Compound  Case  Theory  Remark  Result
diamond:Te (Fd-3m host, 3.12% Te occupancy of the C sites, 5.5×10²¹ dopants per cm³)  neutral impurities periodically arranged on sites of 3m symmetry, undoped crystal's r2SCAN cell dimensions, no spin-orbit interaction  TASK on r²SCAN geometries  not checked against measurements; another form is close in energy, and other methods may prefer it; its carriers are neither clearly free nor bound  EV(doped) − EV(undoped) with the host cores aligned 0.125 eV; band-unfolding weight of the VBM state 84 %; Te-projected weight of the valence-band edge 10 %
BAs (F-43m) with Si on 3.12% of the B sites (1.1×10²¹ cm⁻³)  periodic array of neutral dopants, at the undoped r2SCAN lattice, no spin-orbit coupling  DFT (r2SCAN)  not checked against measurements  EV(doped) − EV(undoped) with the host cores aligned -0.048 eV; band-unfolding weight of the VBM state 99 %; Si-projected weight of the valence-band edge 1.2 %; EC(doped) − EC(undoped) with the host cores aligned -0.114 eV; spectral weight retained by the conduction band edge 99 %; fraction of the conduction band edge state on silicon 4.1 %
β-Ga2O3 (C2/m) with 8.33% P occupancy of the Ga sublattice (N_P = 3.2×10²¹ cm⁻³)  dopants: neutral and periodic, site neighbors: 4 O, lattice: undoped r2SCAN, site symmetry: m, SOC: off  HSE06 on r²SCAN geometries  not checked against measurements; another form is close in energy, and other methods may prefer it  EV(doped) − EV(undoped) with the host cores aligned -0.082 eV; band-unfolding weight of the VBM state 72 %; P-projected weight of the valence-band edge 0.2 %
InSb (F-43m) with Te on 3.12% of the Sb sites (4.5×10²⁰ cm⁻³)  periodic array of neutral dopants, at the undoped r2SCAN+rVV10 lattice, no spin-orbit coupling  TASK on r²SCAN geometries  not checked against measurements  EV(doped) − EV(undoped) with the host cores aligned -0.066 eV; band-unfolding weight of the VBM state 99 %; Te-projected weight of the valence-band edge 1.5 %; EC(doped) − EC(undoped) with the host cores aligned -0.070 eV; spectral weight retained by the conduction band edge 99 %; fraction of the conduction band edge state on tellurium 1.3 %
substitutionally Hf-doped Zn2SnO4 (P4122) (12.5% of Zn sites, 3.1×10²¹ cm⁻³)  ordered array of neutral impurities, 6 nearest-neighbor O, pure host's r2SCAN lattice, local symmetry 1, spin-orbit coupling neglected  TASK on r²SCAN geometries  not checked against measurements; another form is close in energy, and other methods may prefer it  EV(doped) − EV(undoped) with the host cores aligned -0.095 eV; band-unfolding weight of the VBM state 64 %; Hf-projected weight of the valence-band edge 0.3 %
P4̅m2 InAlP2 with Te at 1.4×10²¹ cm⁻³ on 6.25% of P sites  ordered alloy, periodically repeated neutral dopants, lattice constants fixed at the undoped r2SCAN values, no SOC  DFT (r2SCAN)  not checked against measurements  EV(doped) − EV(undoped) with the host cores aligned -0.068 eV; band-unfolding weight of the VBM state 99 %; Te-projected weight of the valence-band edge 7.0 %; EC(doped) − EC(undoped) with the host cores aligned -0.128 eV; spectral weight retained by the conduction band edge 89 %; fraction of the conduction band edge state on tellurium 2.4 %
diamond:Ge (Fd-3m host, 1.56% Ge occupancy of the C sites, 2.8×10²¹ dopants per cm³)  periodic charge-neutral doping, pristine r2SCAN lattice constants, SOC not included  TASK on r²SCAN geometries  not checked against measurements  EV(doped) − EV(undoped) with the host cores aligned 0.211 eV; band-unfolding weight of the VBM state 91 %; Ge-projected weight of the valence-band edge 5.4 %; EC(doped) − EC(undoped) with the host cores aligned -0.008 eV; spectral weight retained by the conduction band edge 95 %; fraction of the conduction band edge state on germanium 3.4 %
diamond (Fd-3m) with Ge on 3.12% of the C sites (5.5×10²¹ cm⁻³)  periodic array of neutral dopants, at the undoped r2SCAN lattice, no spin-orbit coupling  DFT (r2SCAN)  not checked against measurements  EV(doped) − EV(undoped) with the host cores aligned 0.345 eV; band-unfolding weight of the VBM state 85 %; Ge-projected weight of the valence-band edge 9.0 %; EC(doped) − EC(undoped) with the host cores aligned 0.002 eV; spectral weight retained by the conduction band edge 93 %; fraction of the conduction band edge state on germanium 7.7 %
rutile GeO2 (P42/mnm) with a 2.08% Sb fraction on the Ge sublattice (7.5×10²⁰ cm⁻³)  periodic charge-neutral doping, pristine r2SCAN lattice constants, SOC not included  DFT (r2SCAN)  not checked against measurements  EV(doped) − EV(undoped) with the host cores aligned -0.035 eV; band-unfolding weight of the VBM state 99 %; Sb-projected weight of the valence-band edge 0.0 %; EC(doped) − EC(undoped) with the host cores aligned -0.067 eV; spectral weight retained by the conduction band edge 99 %; fraction of the conduction band edge state on antimony 3.0 %
Sb-doped α-Ga2O3 (R-3c) with 6.25% of the Ga sites substituted (2.6×10²¹ cm⁻³)  periodic charge-neutral doping, pristine r2SCAN lattice constants, SOC not included  HSE06 on r²SCAN geometries  not checked against measurements  EV(doped) − EV(undoped) with the host cores aligned -0.050 eV; band-unfolding weight of the VBM state 94 %; Sb-projected weight of the valence-band edge 0.7 %
bulk ZnSe (F-43m) in which 3.12% of the selenium sites are occupied by bromine (impurity density 6.9×10²⁰ cm⁻³)  periodic charge-neutral doping, pristine r2SCAN lattice constants, SOC not included  TASK on r²SCAN geometries  not checked against measurements  EV(doped) − EV(undoped) with the host cores aligned -0.069 eV; band-unfolding weight of the VBM state 97 %; Br-projected weight of the valence-band edge 0.7 %; EC(doped) − EC(undoped) with the host cores aligned -0.095 eV; spectral weight retained by the conduction band edge 99 %; fraction of the conduction band edge state on bromine 1.1 %
Ge-doped BAs (F-43m, 3.12% of As sites substituted, 1.1×10²¹ cm⁻³)  periodic charge-neutral doping, pristine r2SCAN lattice constants, SOC not included  LAK on r²SCAN geometries  not checked against measurements  EV(doped) − EV(undoped) with the host cores aligned 0.150 eV; band-unfolding weight of the VBM state 97 %; Ge-projected weight of the valence-band edge 4.2 %; EC(doped) − EC(undoped) with the host cores aligned 0.078 eV; spectral weight retained by the conduction band edge 99 %; fraction of the conduction band edge state on germanium 1.0 %
bulk AlP (F-43m) in which 1.56% of the phosphorus sites are occupied by selenium (impurity density 3.8×10²⁰ cm⁻³)  periodic charge-neutral doping, pristine r2SCAN lattice constants, SOC not included  TASK on r²SCAN geometries  not checked against measurements  EV(doped) − EV(undoped) with the host cores aligned -0.024 eV; band-unfolding weight of the VBM state 98 %; Se-projected weight of the valence-band edge 0.4 %; EC(doped) − EC(undoped) with the host cores aligned -0.047 eV; spectral weight retained by the conduction band edge 99 %; fraction of the conduction band edge state on selenium 1.2 %
γ-InSe in space group R3m with Cl on 3.12% of its Se sites, N(Cl) = 5.3×10²⁰ cm⁻³  bulk layered structure, periodic neutral dopants, site beside 3 In in the upper half of the layer (along z), host r2SCAN+rVV10 lattice, SOC off  r²SCAN on r²SCAN+rVV10 geometries  not checked against measurements  EV(doped) − EV(undoped) with the host cores aligned -0.055 eV; band-unfolding weight of the VBM state 97 %; Cl-projected weight of the valence-band edge 0.6 %; EC(doped) − EC(undoped) with the host cores aligned -0.084 eV; spectral weight retained by the conduction band edge 97 %; fraction of the conduction band edge state on chlorine 1.4 %
InP (F-43m) with Al on 1.56% of the In sites (3.1×10²⁰ cm⁻³)  periodic array of neutral dopants, at the undoped r2SCAN+rVV10 lattice, no spin-orbit coupling  TASK on r²SCAN geometries  not checked against measurements  EV(doped) − EV(undoped) with the host cores aligned -0.011 eV; band-unfolding weight of the VBM state 99 %; Al-projected weight of the valence-band edge 0.1 %; EC(doped) − EC(undoped) with the host cores aligned 0.007 eV; spectral weight retained by the conduction band edge 100 %; fraction of the conduction band edge state on aluminum 0.3 %
cubic BN (F-43m) with Mg/(Mg+B) = 6.25% (5.3×10²¹ cm⁻³)  periodic charge-neutral doping, pristine r2SCAN lattice constants, SOC not included  HSE06 on r²SCAN geometries  not checked against measurements  EV(doped) − EV(undoped) with the host cores aligned 0.477 eV; band-unfolding weight of the VBM state 74 %; Mg-projected weight of the valence-band edge 2.9 %; EC(doped) − EC(undoped) with the host cores aligned 0.065 eV; spectral weight retained by the conduction band edge 95 %; fraction of the conduction band edge state on magnesium 4.9 %
Te-doped 2H-WSe2 (P63/mmc) with 1% of Se sites substituted (3.2×10²⁰ cm⁻³)  layered bulk, neutral dopants in a periodic supercell, undoped r2SCAN+rVV10 lattice parameters, without SOC  LAK on r²SCAN+rVV10 geometries  not checked against measurements  EV(doped) − EV(undoped) with the host cores aligned 0.000 eV; band-unfolding weight of the VBM state 100 %; Te-projected weight of the valence-band edge 0.3 %; EC(doped) − EC(undoped) with the host cores aligned -0.007 eV; spectral weight retained by the conduction band edge 99 %; fraction of the conduction band edge state on tellurium 0.5 %
bulk GaAs (F-43m) in which 3.12% of the arsenic sites are occupied by phosphorus (impurity density 6.9×10²⁰ cm⁻³)  periodic charge-neutral doping, pristine r2SCAN lattice constants, SOC not included  TASK on r²SCAN geometries  not checked against measurements  EV(doped) − EV(undoped) with the host cores aligned -0.014 eV; band-unfolding weight of the VBM state 100 %; P-projected weight of the valence-band edge 1.9 %; EC(doped) − EC(undoped) with the host cores aligned -0.007 eV; spectral weight retained by the conduction band edge 100 %; fraction of the conduction band edge state on phosphorus 1.7 %
AlP (F-43m) with O on 1.56% of the P sites (3.8×10²⁰ cm⁻³)  periodic array of neutral dopants, at the undoped r2SCAN lattice, site symmetry 3m, no spin-orbit coupling  TASK on r²SCAN geometries  not checked against measurements  EV(doped) − EV(undoped) with the host cores aligned -0.008 eV; band-unfolding weight of the VBM state 95 %; O-projected weight of the valence-band edge 0.2 %; VBM exchange splitting ΔEex (minority − majority) 0.004 eV; EC(doped) − EC(undoped) with the host cores aligned 0.016 eV; spectral weight retained by the conduction band edge 94 %
bulk CdTe (F-43m) in which 6.25% of the cadmium sites are occupied by copper (impurity density 9.0×10²⁰ cm⁻³)  periodically repeated neutral impurity, at the pure host's r2SCAN+rVV10 lattice constants, SOC not included  DFT (r2SCAN)  not checked against measurements  EV(doped) − EV(undoped) with the host cores aligned 0.182 eV; band-unfolding weight of the VBM state 86 %; Cu-projected weight of the valence-band edge 16 %; EC(doped) − EC(undoped) with the host cores aligned 0.041 eV; spectral weight retained by the conduction band edge 100 %; fraction of the conduction band edge state on copper 2.0 %
N-site-doped AlN (P63mc, [Sb]/([Sb]+[N]) = 2.78%, N_Sb = 1.3×10²¹ cm⁻³)  periodic charge-neutral doping, pristine r2SCAN lattice constants, SOC not included  HSE06 on r²SCAN geometries  not checked against measurements  EV(doped) − EV(undoped) with the host cores aligned -0.170 eV; band-unfolding weight of the VBM state 85 %; Sb-projected weight of the valence-band edge 1.6 %; EC(doped) − EC(undoped) with the host cores aligned -0.096 eV; spectral weight retained by the conduction band edge 84 %; fraction of the conduction band edge state on antimony 0.9 %
InAs (F-43m) with Hg on 1.56% of the In sites (2.8×10²⁰ cm⁻³)  periodic array of neutral dopants, at the undoped r2SCAN+rVV10 lattice, no spin-orbit coupling  LAK on r²SCAN geometries  not checked against measurements  EV(doped) − EV(undoped) with the host cores aligned 0.077 eV; band-unfolding weight of the VBM state 90 %; Hg-projected weight of the valence-band edge 3.3 %; EC(doped) − EC(undoped) with the host cores aligned 0.015 eV; spectral weight retained by the conduction band edge 100 %; fraction of the conduction band edge state on mercury 0.7 %
Sn-doped InAs (F-43m, 6.25% of As sites substituted, 1.1×10²¹ cm⁻³)  periodically repeated neutral impurity, at the pure host's r2SCAN+rVV10 lattice constants, SOC not included  DFT (r2SCAN)  not checked against measurements  EV(doped) − EV(undoped) with the host cores aligned 0.298 eV; band-unfolding weight of the VBM state 80 %; Sn-projected weight of the valence-band edge 15 %; EC(doped) − EC(undoped) with the host cores aligned 0.201 eV; spectral weight retained by the conduction band edge 95 %; fraction of the conduction band edge state on tin 2.4 %
heavily O-doped AlN (P6₃mc) at a doping level of 6.7×10²⁰ cm⁻³ (1.39% of N replaced)  periodic charge-neutral doping, pristine r2SCAN lattice constants, SOC not included  TASK on r²SCAN geometries  not checked against measurements  EV(doped) − EV(undoped) with the host cores aligned -0.029 eV; band-unfolding weight of the VBM state 98 %; O-projected weight of the valence-band edge 0.2 %; EC(doped) − EC(undoped) with the host cores aligned -0.196 eV; spectral weight retained by the conduction band edge 88 %; fraction of the conduction band edge state on oxygen 4.1 %
Nb-doped α-Ga2O3 (R-3c) with 6.25% of the Ga sites substituted (2.6×10²¹ cm⁻³)  periodic charge-neutral doping, pristine r2SCAN lattice constants, SOC not included  TASK on r²SCAN geometries  not checked against measurements  EV(doped) − EV(undoped) with the host cores aligned -0.080 eV; band-unfolding weight of the VBM state 94 %; Nb-projected weight of the valence-band edge 0.3 %; VBM exchange splitting ΔEex (minority − majority) 0.009 eV; EC(doped) − EC(undoped) with the host cores aligned 0.212 eV; spectral weight retained by the conduction band edge 93 %
P-doped 2H-WSe2 (P63/mmc) with 1% of Se sites substituted (3.2×10²⁰ cm⁻³)  layered bulk, neutral dopants in a periodic supercell, undoped r2SCAN+rVV10 lattice parameters, without SOC  LAK on r²SCAN+rVV10 geometries  not checked against measurements  EV(doped) − EV(undoped) with the host cores aligned 0.067 eV; band-unfolding weight of the VBM state 93 %; P-projected weight of the valence-band edge 2.9 %; EC(doped) − EC(undoped) with the host cores aligned 0.017 eV; spectral weight retained by the conduction band edge 99 %; fraction of the conduction band edge state on phosphorus 0.1 %
GaAlAs2 (P-4m2) with Si on 1.56% of the As sites (3.4×10²⁰ cm⁻³)  ordered alloy, periodic array of neutral dopants, at the undoped r2SCAN lattice, no spin-orbit coupling  TASK on r²SCAN geometries  not checked against measurements  EV(doped) − EV(undoped) with the host cores aligned 0.100 eV; band-unfolding weight of the VBM state 88 %; Si-projected weight of the valence-band edge 5.2 %; EC(doped) − EC(undoped) with the host cores aligned 0.036 eV; spectral weight retained by the conduction band edge 99 %; fraction of the conduction band edge state on silicon 0.2 %
GaP (F-43m) with Se on 3.12% of the P sites (7.7×10²⁰ cm⁻³)  periodic array of neutral dopants, at the undoped r2SCAN lattice, no spin-orbit coupling  HSE06 on r²SCAN geometries  not checked against measurements  EV(doped) − EV(undoped) with the host cores aligned -0.056 eV; band-unfolding weight of the VBM state 99 %; Se-projected weight of the valence-band edge 1.9 %; EC(doped) − EC(undoped) with the host cores aligned -0.094 eV; spectral weight retained by the conduction band edge 84 %; fraction of the conduction band edge state on selenium 3.9 %
cubic SiC (3C, F-43m) with 6.25% of the silicon atoms replaced by sulfur (3.0×10²¹ cm⁻³)  neutral impurities periodically arranged on sites of 3m symmetry, undoped crystal's r2SCAN cell dimensions, no spin-orbit interaction  HSE06 on r²SCAN geometries  not checked against measurements; another form is close in energy, and other methods may prefer it  EV(doped) − EV(undoped) with the host cores aligned -0.094 eV; band-unfolding weight of the VBM state 83 %; S-projected weight of the valence-band edge 3.6 %
bulk InAs (F-43m) in which 1.56% of the indium sites are occupied by scandium (impurity density 2.8×10²⁰ cm⁻³)  periodically repeated neutral impurity, at the pure host's r2SCAN+rVV10 lattice constants, SOC not included  TASK on r²SCAN geometries  not checked against measurements  EV(doped) − EV(undoped) with the host cores aligned -0.033 eV; band-unfolding weight of the VBM state 97 %; Sc-projected weight of the valence-band edge 1.1 %; EC(doped) − EC(undoped) with the host cores aligned 0.052 eV; spectral weight retained by the conduction band edge 97 %; fraction of the conduction band edge state on scandium 0.2 %